DFT results

crystal & case & functional & remark & energy of the initial state with respect to a lone neutral passivated site and a free NH3 molecule [eV] \\
\hline
Si DB with three O nearest neighbours near the interface of SiO2/4H-SiC, polar faces & 4.6 Å into the amorphous SiO2 from interface 1, the Si face, (0001), of 4H-SiC against SiO2, total charge 0, reaction: Si-H + NH3 → Si-NH2 + H2 & HSE & one path at one site in one model; an end point may not be fully relaxed; the path dips below its start; not checked against measurements & 0.19 \\